Crystal & Space group & Functional & Result \\
\hline
KSbCl$_6$ & C2/c & HSE & computed least direct gap 3.40 eV \\
In$_2$BaBr$_4$ & P2$_1$/m & r2SCAN+rVV10 & density 4.90 g/cm³; cohesive energy 3.39 eV/atom \\
NbCs$_2$OBr$_5$ & I4mm & r2SCAN+rVV10 & volume 33 Å³ per atom \\
TlPdYb & P$\bar{6}$2m & GGA-PBEsol & product of λ and the phonons' mean square energy 25 meV²; logarithmic mean energy of the phonons that couple 7.9 meV \\
In$_5$Ca$_4$N$_4$ & I4/mmm & r2SCAN+rVV10 & density 5.42 g/cm³; cohesive energy 3.83 eV/atom; states at Fermi level 0.158 per eV per atom \\
ZrNaCsF$_6$ & F$\bar{4}$3m & r²SCAN & density 3.55 g/cm³; energy above competing phases 35 meV/atom; cohesive energy 5.05 eV/atom \\
TiCaN$_2$ & Pmmn & a calculation of effective masses (r2SCAN on HSE06's structure, without spin-orbit coupling) & mean hole mass 0.63 mₑ; density-of-states mass of the electrons 1.14 mₑ; electron mass in the lightest direction 0.21 mₑ; electrons' distance to the next band at their edge 1.71 eV; density-of-states mass of the holes in r2SCAN 0.85 mₑ; hole mass in the lightest direction 0.45 mₑ \\
CsCl-type AlY & - & GGA-PBEsol & rise of the phonon-limited resistivity with temperature at 300 K 0.36 % per K \\